Computed values

Si4C [Cm] by DFT (r2SCAN) -> shortest distance from C to its first shell of neighbours 1.884 Å, longest distance from C to its first shell of neighbours 2.113 Å
SrFe₂HfO₆ (strontium iron hafnium oxide) [R32] by PET-OMat-S (machine-learned potential) (remark: not the ground state) -> volume 11.8 Å³/atom
AuGaSeTe [Cc] by hybrid DFT (HSE06) (remark: doubtful: the gap is so narrow that the bands may be crossed or inverted) -> calculated smallest direct gap 0.106 eV
PtAu [P4/mmm], -1% biaxial strain in the (110) plane by PBEsol+SOC -> density of states within about 0.2 eV of the Fermi level 0.746 states/eV per atom, mean Fermi velocity 5.066 10⁵ m/s
ScGe2GaTe5 [P3m1], +2% biaxial strain in the (0001) plane, other dimensions held by DFT (r2SCAN) -> density of states within about 0.2 eV of the Fermi level 0.415 states/eV per atom
PtPd2 [Cmcm] by EAM (force field) -> volume 14.7 Å³/atom
CoAl3 [Pm-3m], +2.4% uniaxial strain along [111] by SevenNet-l3i5 (machine-learned potential) (remark: without LO-TO splitting) -> highest zone-center phonon frequency 430 cm-1
BiIn₃O₆ (bismuth indium oxide) [R3] by rSCAN (remark: doubtful: it includes the strain energy of another functional's geometry) -> formation energy -1.65 eV/atom
V2WHf2C5 [R-3m] by MACE-MPA-0 (machine-learned potential) -> lowest optical phonon at the zone centre (negative if imaginary) 79.14 cm⁻¹
LiMn2InTe4 [I-42m] by DFT-PBEsol -> net magnetic moment 0.00 μB/atom
SnZrGe2O8 [Pmm2] by DFT (LDA) -> calculated band gap 0.68 eV
GeSc₂Se₂Te₂ [I4̄m2], uniaxial [100] strain of +2.25%, laterally clamped by DFT-PBE (remark: doubtful: the gap is so narrow that the bands may be inverted) -> hole mass (harmonic mean over directions) 0.435 m_e